Simulation summary

Compound & Symmetry & Method & Mass per unit volume [g cm⁻³] & Decomposition energy (negative if stable) [meV/atom] & E$_{coh}$ per atom [eV atom⁻¹] & Total density of states (TDOS) at E$_F$ [per eV per atom] \\
\hline
V$_5$Te$_8$ & C2/m & DFT-r2SCAN & 6.42 & 20 & 3.74 & 0.40 \\